Simulation summary

Q: What does DFT-r2SCAN give for the point defect H_i in Ni6OsZn [#225]?
A: The binding energy Eb of one inserted H atom is -0.07 eV, the relaxation volume Ω_rel of an interstitial hydrogen atom is 1.7 Å^3, the change in total magnetic moment of the cell on adding one H atom is -1.03 μB and the decrease in total magnetic moment on adding one H atom is 1.03 μB.

Q: What does DFT-r2SCAN give for the (201) facet of LiPt5Cu3 [#47]?
A: The γ_surf is 1.65 J/m².

Q: What does DFT-r2SCAN give for LuScC [#12]?
A: The mean atomic volume is 19.1 A^3/atom.

Task: estimate the DFT-r2SCAN result for the (100) facet of Zn5O4F2 [#58] (differently terminated).
Answer: γ_surf 0.91 J/m²

Q: What does DFT-r2SCAN give for the (21-31) surface of In6WO12 [R-3] (remark: perhaps lowered by a distortion)?
A: The γ_surf is 1.01 J/m².

Task: estimate the DFT-r2SCAN result for CuCd15Ge15BiAs32 [#81].
Answer: shear modulus G 30 GPa and Young's modulus 78 GPa

Q: What does DFT-PBEsol give for ScIr3B [#221]?
A: The crystallographic density Dx is 15.24 g cm⁻³, the E_compound − E_competing phases is 93 meV atom⁻¹ and the D(EF) is 0.42 per eV per atom.

Task: estimate the DFT-r2SCAN result for the (001) facet of Nb3O7 [#12].
Answer: γ_surf 0.65 J/m²

Task: estimate the DFT-PBEsol result for corundum (Al2O3).
Answer: shear modulus G 153 GPa and Young's modulus 379 GPa
In the lab, Al2O3 (R-3c) shows a shear modulus of 152 GPa (corundum, ceramic, 99.5% purity) and a Young's modulus of 370 GPa (ceramic, sintered).

Task: estimate the DFT-r2SCAN result for Ca2PdC6 [#166].
Answer: mean atomic volume 13.9 A^3/atom

Task: estimate the DFT-r2SCAN result for GaSiCN [#156].
Answer: net spin moment 0.00 μB per atom

Task: estimate the DFT-r2SCAN result for the (30-31) facet of Y7Pd3 [#186].
Answer: γ_surf 1.09 J/m²

Task: estimate the the study of a defect (r2SCAN+rVV10, against HSE06's band edges) result for the point defect H_i in NaSiB6 [#64].
Answer: defect formation energy E_f (EF at midgap, most favorable chemical potentials) 2.00 eV

Q: What does DFT-r2SCAN give for Cd2V2O7 [#12]?
A: The calculated smallest direct band-gap energy Eg,dir is 3.07 eV.

Task: estimate the DFT-PBEsol result for LaFe2P2 [#139].
Answer: net spin moment 0.00 μB per atom

Q: What does DFT-r2SCAN give for the (201) facet of Cu4Se5S [#59]?
A: The γ_surf is 0.32 J/m².

Task: estimate the DFT-HSE06 result for Sr3TeO6 [R-3].
Answer: calculated smallest direct band-gap energy Eg,dir 4.73 eV and calculated band gap including spin-orbit coupling 4.59 eV

Task: estimate the DFT-r2SCAN result for BaPdPtTlIn [#129].
Answer: crystallographic density Dx 9.93 g cm⁻³, atomisation energy per atom 3.88 eV per atom and D(EF) 0.54 per eV per atom

Q: What does DFT-r2SCAN give for Sm4MgRu [#216]?
A: The crystallographic density Dx is 7.15 g cm⁻³ and the D(EF) is 0.93 per eV per atom.

Task: estimate the DFT-r2SCAN result for LiCu4Sb [F-43m].
Answer: K0 105 GPa

Task: estimate the DFT-r2SCAN result for Ca2NiCu2 [Cmcm].
Answer: net spin moment 0.00 μB per atom

Q: What does DFT-r2SCAN give for Na2S2O7 [#15]?
A: The crystallographic density Dx is 2.76 g cm⁻³ and the atomisation energy per atom is 4.27 eV per atom.
When Na2S2O7 (P-1) is measured, the density is 2.658 g/cm³.

Q: What does G0W0 with spin-orbit coupling give for InGa2AlAs4 [#121]?
A: The calculated E_gap is 1.44 eV.

Q: What does DFT-r2SCAN give for Pt3In3Sn4 [#229]?
A: The mean atomic volume is 21.8 A^3/atom.